Calculated properties

Within r2SCAN, YbMgSi (space group No. 62) is found to have a density of 5.73 g/cm³, an energy above competing phases of 13 meV/atom, a cohesive energy of 3.33 eV/atom and a states at Fermi level of 0.74 per eV per atom.
PdBi (space group Cmc21) was studied in r2SCAN, where its density equals 12.21 g/cm³, its energy above competing phases equals 42 meV/atom, its cohesive energy equals 3.45 eV/atom and its states at Fermi level equals 0.41 per eV per atom. Experimentally, PdBi (sobolevskite, P63/mmc) has a density of 11.88 g/cm³ (X-ray density).
Within r2SCAN, Rb3GdHf2O4N2 (space group No. 12) is found to have a density of 7.32 g/cm³, an energy above competing phases of 77 meV/atom and a cohesive energy of 5.62 eV/atom.
Within r2SCAN+rVV10, In2SbSe2 (space group R-3m) is found to have a density of 5.51 g/cm³, an energy above competing phases of 17 meV/atom and a cohesive energy of 3.20 eV/atom.